Computed values

According to GGA-PBEsol, A7 elemental antimony (under biaxial strain of -1.5% in the (10$\bar{1}$0) plane) (remark: doubtful) has a ħω_p (directional average) of 2.946 eV and a ρ$_{0λ}$ averaged over transport directions of 57.92 10⁻¹⁶ Ω m².